Computed values

Task: estimate the DFT (r2SCAN) result for Na₂InAlTe₄ in I4̄, #82.
Answer: computed smallest direct gap 2.234 eV

Q: What does DFT (PBEsol) give for double perovskite MgLa₂GeO₆ (ε_biax = -3% in the (0001) plane, all other strains zero)?
A: The computed smallest direct gap is 4.499 eV.

Task: estimate the HSE06@PBE result for Cs₃AuGe₄ in Pmmn, #59.
Answer: computed smallest direct gap 1.418 eV

Q: What does HSE06+D3 give for C₃H₅N₉ in P1̄, #2?
A: The computed smallest direct gap is 4.794 eV.

Task: estimate the TASK result for SnGeS4 in P-42c (on the lattice of SnGeSe4).
Answer: computed smallest direct gap 1.990 eV

Measurements on unstrained AgInSe2 (chalcopyrite, I-42d) find a band gap of 1.24 eV (direct).
Q: What does evGW0@r²SCAN give for chalcopyrite AgInSe₂ (uniaxial [001] strain of +1.6%)?
A: The computed smallest direct gap is 0.718 eV and the median energy of the optical transitions is 4.689 eV.

Task: estimate the DFT (LDA) result for C₄H₄GaI₃N₂ in P1̄, #2.
Answer: computed smallest direct gap 2.114 eV

Task: estimate the HSE06+D3(BJ) result for C₆H₉N₃Se₂ in P2₁, #4.
Answer: computed smallest direct gap 1.849 eV and hole mass (harmonic mean over directions) 1.495 m_e

Task: estimate the hybrid DFT (HSE06) result for LiLaNiSi in F4̄3m, #216.
Answer: computed smallest direct gap 1.106 eV

Q: What does HSE06+D3 give for C₁₄H₁₄N₄O₆ in P1̄, #2 (under an applied pressure of 2 GPa)?
A: The computed smallest direct gap is 3.598 eV.

Task: estimate the GW (G0W0@HSE06) result for Mg₂SnGeP₄ in I4̄, #82.
Answer: computed smallest direct gap 2.538 eV

Q: What does hybrid DFT (HSE06) give for Ca₄Hf₃O₁₀ in I4/mmm, #139 (keeping the Sr₄Hf₃O₁₀ lattice)?
A: The computed smallest direct gap is 5.487 eV.

Q: What does HSE06+D3(BJ) give for Ga₄Al₄TeSe₇ in P3m1, #156 (under biaxial strain of +0.75% in the (0001) plane)?
A: The computed smallest direct gap is 1.832 eV.

Q: What does HSEsol give for In₅P₂AsSb₂ in I4̄m2, #119?
A: The computed smallest direct gap is 0.258 eV.

Q: What does DFT (PBEsol) give for Pb₂ZrTiO₆ in Pmm2, #25 (under biaxial strain of +1.5% in the (001) plane)?
A: The computed smallest direct gap is 2.290 eV.

Q: What does hybrid DFT (HSE06) give for MgCd₄Zn₃Se₈ in P3m1, #156?
A: The computed smallest direct gap is 1.706 eV.

Q: What does TASK give for Cu₄Zr₂Te₅S in Cm, #8?
A: The computed smallest direct gap is 0.677 eV.

Q: What does HSE06@PBE give for PbGe₃O₈ in C2/m, #12 (keeping the SnGe₃O₈ lattice)?
A: The computed smallest direct gap is 2.611 eV.

Task: estimate the hybrid DFT (HSE06) result for B2AsBi in R3m (-2% uniaxial strain along [11-20]).
Answer: computed smallest direct gap 0.814 eV

Q: What does HSE06+D3 give for CH₄N₂O in Pnma, #62?
A: The computed smallest direct gap is 6.908 eV.

Q: What does hybrid DFT (HSE06) give for RbNa₂P in R3m, #160?
A: The computed smallest direct gap is 0.571 eV.

Q: What does HSE06+D3 give for F in R3̄m, #166 (remark: doubtful: two programs disagree under rVV10)?
A: The computed smallest direct gap is 6.112 eV and the hole mass (harmonic mean over directions) is 5.402 m_e.

Task: estimate the GW (G0W0@HSE06) result for NaC in Immm.
Answer: computed smallest direct gap 6.389 eV

Q: What does PBE0@PBE give for NaSrHfNbO6 in F-43m (+3% biaxial strain in the (001) plane)?
A: The computed smallest direct gap is 4.926 eV.